DFT results

r2SCAN molecular dynamics predicts that the recoil ejection of H from the surface of Si(110), with one H on each top Si atom, then modified (added HCl: 0.8 per nm²) (kick along the outward normal to the H atom, which has 1 H-Si bond to the surface and is outermost, 1.25 nm² cell at 0 K, one trajectory after a recoil of 3.875 eV) has a change in potential energy ΔU at t = 2.08 fs of 1.08 eV, a change in potential energy ΔU at t = 4.75 fs of 2.48 eV, a change in potential energy ΔU at t = 8.68 fs of 3.19 eV and a change in potential energy ΔU at t = 14.18 fs of 3.48 eV. r2SCAN molecular dynamics predicts that the recoil ejection of HfBr from the surface of surface of amorphous HfO2, initially bare, where 0.8 O per nm² are each replaced by 2 Br (one trajectory at a recoil energy of 20.77 eV, collective outward-normal kick to HfBr including bridging ligands, 5 Hf-O and 1 Br-Hf surface bonds, Hf 1.65 Å below the highest atom, 1.19 nm² cell, 0 K) (remark: a learned potential made the glass) has a change in potential energy ΔU at t = 14.45 fs of 1.74 eV, a change in potential energy ΔU at t = 28.78 fs of 3.79 eV, a change in potential energy ΔU at t = 43.64 fs of 5.65 eV, a change in potential energy ΔU at t = 58.91 fs of 6.74 eV, a change in potential energy ΔU at t = 76.95 fs of 8.66 eV and a change in potential energy ΔU at t = 95.16 fs of 9.43 eV.